Calculated properties

ordered Mg₀.₅Zn₀.₅Se (P4̄m2), Ti interstitial defect, an ordered alloy by DD-RSH-CAM → d_min(Ti–Se), q = +3 2.46 Å, d_min(Ti–Se), q = +2 2.72 Å, d_min(Ti–Zn), q = +1 2.70 Å, d_min(Ti–Zn), q = 0 2.61 Å